| crystal | case | theory | remark | mean BEC of Ga [e] | mean BEC of Zr [e] | mean BEC of O [e] |
|---|---|---|---|---|---|---|
| tetragonal (P42/nmc) ZrO2:Ga with Ga at a cation-site fraction of 12.5% and compensating V_O at an O-site fraction of 3.12% | coherent with the (111) plane of the polar phase at 0% biaxial strain, in its own most stable orientation, one SQS supercell (Zr28Ga4O62) | r²SCAN+rVV10 | the tetragonal cell is distorted, and is tetragonal only on average | 3.28 | 5.33 | -2.62 |